crystal & symmetry & case & theory & remark & result \\
\hline
IrV & Cmcm & - & PBEsol & doubtful & dimensionless electron–phonon coupling λ_el-ph 0.352; mean free path l_e of conduction electrons at 300 K 8.340 nm \\
Hf3N4Ti & Pmmm & - & PBEsol & - & dimensionless electron–phonon coupling λ_el-ph 0.771; mean free path l_e of conduction electrons at 300 K 4.398 nm \\
C3HfNbTa & Imm2 & lattice parameters set to VHfTaC3 values & PBEsol & - & dimensionless electron–phonon coupling λ_el-ph 0.511; mean free path l_e of conduction electrons at 300 K 7.433 nm \\
TiV2C2 & Immm & - & r2SCAN & - & dimensionless electron–phonon coupling λ_el-ph 0.226; mean free path l_e of conduction electrons at 300 K 9.778 nm \\
CuRuScZr & F-43m & lattice parameters set to ScZrRuIr values & r2SCAN & - & dimensionless electron–phonon coupling λ_el-ph 0.345; mean free path l_e of conduction electrons at 300 K 6.249 nm \\
L12 Ni3Sn & Pm-3m & - & r2SCAN & doubtful & dimensionless electron–phonon coupling λ_el-ph 0.101; mean free path l_e of conduction electrons at 300 K 16.16 nm \\
ZrTiN2 & Pmma & - & PBEsol & - & dimensionless electron–phonon coupling λ_el-ph 0.433; mean free path l_e of conduction electrons at 300 K 6.620 nm \\
N4NbTa2Zr & Pmm2 & - & r2SCAN & - & dimensionless electron–phonon coupling λ_el-ph 0.417; mean free path l_e of conduction electrons at 300 K 5.356 nm \\
CaCuAg & Imma & - & r2SCAN & doubtful & dimensionless electron–phonon coupling λ_el-ph 0.384 \\
AgC2SbTi4 & P-6m2 & - & PBEsol & doubtful & dimensionless electron–phonon coupling λ_el-ph 0.368 \\
BNb2Ru6 & Fm-3m & - & r2SCAN & - & dimensionless electron–phonon coupling λ_el-ph 0.433; mean free path l_e of conduction electrons at 300 K 8.005 nm \\
Ca2AuIn3 & Cm & - & r2SCAN & - & dimensionless electron–phonon coupling λ_el-ph 0.326; mean free path l_e of conduction electrons at 300 K 9.694 nm \\
NbW & Cmmm & - & PBEsol & - & dimensionless electron–phonon coupling λ_el-ph 0.273; mean free path l_e of conduction electrons at 300 K 16.30 nm \\
C2NVW2 & Amm2 & lattice parameters set to NbW2C2N values & PBEsol & doubtful & dimensionless electron–phonon coupling λ_el-ph 0.104; mean free path l_e of conduction electrons at 300 K 21.42 nm \\
Ba3La & Pmm2 & on the lattice of Ba3Sr & PBEsol & doubtful & dimensionless electron–phonon coupling λ_el-ph 0.584; mean free path l_e of conduction electrons at 300 K 2.260 nm \\
AlCuGa2Ir2Ti3 & Amm2 & - & PBEsol & doubtful & dimensionless electron–phonon coupling λ_el-ph 0.260; mean free path l_e of conduction electrons at 300 K 5.740 nm \\
AlCu4 & C2/m & - & PBEsol & - & dimensionless electron–phonon coupling λ_el-ph 0.241; mean free path l_e of conduction electrons at 300 K 20.76 nm \\
CaInLi2 & Fm-3m & - & r2SCAN & - & dimensionless electron–phonon coupling λ_el-ph 0.523; mean free path l_e of conduction electrons at 300 K 5.242 nm \\
Ta2TiW3 & Cmm2 & - & r2SCAN & doubtful & dimensionless electron–phonon coupling λ_el-ph 1.186; mean free path l_e of conduction electrons at 300 K 4.044 nm \\
W2TaMo3 & Cmm2 & on the lattice of Ti2TaMo3 & PBEsol & - & dimensionless electron–phonon coupling λ_el-ph 0.291; mean free path l_e of conduction electrons at 300 K 16.34 nm \\
CuPt7 & Fm-3m & - & r2SCAN & - & dimensionless electron–phonon coupling λ_el-ph 0.475; mean free path l_e of conduction electrons at 300 K 6.419 nm \\
B4V3 & Immm & lattice parameters set to Ti3B4 values & PBEsol & - & dimensionless electron–phonon coupling λ_el-ph 0.343; mean free path l_e of conduction electrons at 300 K 5.719 nm \\
Ge2LaZn2 & C2/m & - & r2SCAN & - & dimensionless electron–phonon coupling λ_el-ph 0.860; mean free path l_e of conduction electrons at 300 K 3.923 nm \\
CaAu2 & Imma & - & PBEsol & - & dimensionless electron–phonon coupling λ_el-ph 0.272; mean free path l_e of conduction electrons at 300 K 14.36 nm \\
Ba2O6TaZr & Fm-3m & lattice parameters set to Ba2TiTaO6 values & r2SCAN & - & dimensionless electron–phonon coupling λ_el-ph 0.184; mean free path l_e of conduction electrons at 300 K 17.73 nm \\
LuNi4Sn & F-43m & - & PBEsol & - & dimensionless electron–phonon coupling λ_el-ph 0.260; mean free path l_e of conduction electrons at 300 K 4.273 nm \\
B4Ti3 & Immm & - & PBEsol & - & dimensionless electron–phonon coupling λ_el-ph 0.206; mean free path l_e of conduction electrons at 300 K 12.13 nm \\
RhTi & Cmcm & lattice parameters set to VRh values & r2SCAN & - & dimensionless electron–phonon coupling λ_el-ph 0.548; mean free path l_e of conduction electrons at 300 K 5.307 nm \\
MgNi4Sc & F-43m & - & r2SCAN & - & dimensionless electron–phonon coupling λ_el-ph 0.155; mean free path l_e of conduction electrons at 300 K 9.824 nm \\
CuZn2Zr & F-43m & lattice parameters set to ZrAuZn2 values & PBEsol & doubtful & dimensionless electron–phonon coupling λ_el-ph 0.546 \\
GePdTe & Pmn21 & - & r2SCAN & - & dimensionless electron–phonon coupling λ_el-ph 0.282; mean free path l_e of conduction electrons at 300 K 10.86 nm \\
InIr7 & Fm-3m & - & r2SCAN & - & dimensionless electron–phonon coupling λ_el-ph 0.406; mean free path l_e of conduction electrons at 300 K 7.412 nm \\